Computed values

bcc molybdenum, chromium on a lattice site by GGA-PBEsol → m$_{loc}$ (solute) 0.0 μ_B, change in total magnetic moment due to the defect 0.0 μ_B